{"compound": "TiGe2O6", "space_group": "C2/c", "method": "AMSET without the carriers' screening of phonons (r²SCAN's bands fitted to HSE06's, with spin-orbit coupling)", "POP share of the total hole scattering rate at 900 K (pure crystal) [%]": 99, "AMSET peak σS² along the most favorable axis divided by σS² along the least favorable axis at equal p-type doping and 900 K": 1.8, "p-type PF_max (AMSET, best axis, 900 K) [μW/(cm K²)]": 2.3, "AMSET-predicted p-type electrical conductivity at a carrier density of 10¹⁹ cm⁻³ and T = 900 K [S/cm]": 0.00, "hole mobility at p = 10¹⁹ cm⁻³ and 900 K (AMSET) [cm2/V·s]": 0.0}
{"compound": "CaNiSi₂", "space_group": "Cmcm, no. 63", "system": "spin-orbit: if heavy", "method": "r²SCAN", "r2SCAN square-wire resistivity ρ (w = 8 nm, T = 300 K, any SOC correction included) [uOhm cm]": 25.7}
{"compound": "Y6RuO12", "space_group": "R-3", "method": "HSE06", "computed E_g [eV]": 1.08}
{"compound": "CuHg₂Te₃", "space_group": "Imm2, no. 44", "method": "r²SCAN+rVV10", "average volume per atom [Å^3/atom]": 30.7}
{"compound": "Cs₂CdSnTe₄", "space_group": "I-42m, no. 121", "method": "Boltzmann equation in r²SCAN", "fraction of the phonon thermal conductivity carried by interband tunneling at 300 K (r2SCAN BTE) [%]": 8.92, "lattice thermal conductivity anisotropy κ_max/κ_min at 300 K (r2SCAN)": 2.49, "r2SCAN phonon thermal conductivity κ_ph in the direction of poorest heat conduction at 300 K [W/m-K]": 0.50, "mean phonon Γ/ω (r2SCAN, 300 K) [%]": 3.0, "BTE-calculated mean phonon thermal conductivity κ_ph at 300 K using the r²SCAN functional [W/m-K]": 0.74}
{"compound": "BaIn₂Te₄", "space_group": "Cccm, no. 66", "method": "r²SCAN+rVV10", "r2SCAN Boltzmann-transport lattice thermal conductivity κ_l along the best-conducting direction at 300 K [W/m-K]": 2.01}
{"compound": "Sn₂MoO₆(021) slab", "space_group": "Cmmm, no. 65", "method": "r²SCAN", "remark": "may be polar", "γ_surf [J/m²]": 1.03}
{"compound": "Cs₂K₂Cd₃O₅", "space_group": "P-1, no. 2", "method": "HSE06", "net magnetic moment μ [μB per atom]": 0.00}